Calculated properties

compound  symmetry  method  remark  formation enthalpy [eV atom⁻¹]
orthorhombic CaFeOS  Cmc2_1, orthorhombic  DFT-HSE06  -  -1.97
Zr3VIn2C2  P3m1  DFT (LDA)  doubtful: it includes the strain energy of another functional's geometry  -0.65
tetragonal IrLaSn3  I4mm, tetragonal  DFT-PBEsol  -  -0.60
orthorhombic AlB3P2Sb2  Cmm2, orthorhombic  PET-OMAD-S (machine-learned potential)  -  0.17
tetragonal Cu3In3NbTa  P4mm, tetragonal  DFT-r2SCAN  -  0.18
cubic GaMoTi2  Fm-3m, cubic  DFT-HSE06  doubtful: it includes the strain energy of another functional's geometry  -0.39
Pb3P4  P-43m  DFT-r2SCAN  -  0.32
trigonal ordered Cd0.25Hg0.25Zn0.5S  P3m1, trigonal  DFT (LDA)  doubtful: it includes the strain energy of another functional's geometry  -0.63
trigonal Hg5S2Te4Zn  P3m1, trigonal  AM05  -  -0.26
tetragonal Lu2S  P4/nmm, tetragonal  DFT-HSE06  doubtful: it includes the strain energy of another functional's geometry  -1.36
monoclinic Cl6CsFr2I3  C2/m, monoclinic  DFT-HSE06  -  -1.19
tetragonal CoPd4Ru3Si4  I-42m, tetragonal  r2SCAN+rVV10  -  -0.36